DFT results

[r²SCAN+rVV10] glassy Nb2O5, reaction Nb-O + H2S → Nb-SH + H-O of one molecule with one Nb-O bond, molecular precursor state for attack at Nb bonded to 5 O, leaving O bonded to 2 Nb at 113° and 134° to the target bond, a single 3.39 Å bond selected for low TS energy (remark: a learned potential made the glass; other bonds change too): attacked-Nb Bader charge = 2.75 e, atoms-in-molecules (AIM) net charge of the leaving oxygen = -1.09 e, Bader charge of the sulfur from the molecule = -0.06 e, Bader charge on the transferred H atom = 0.00 e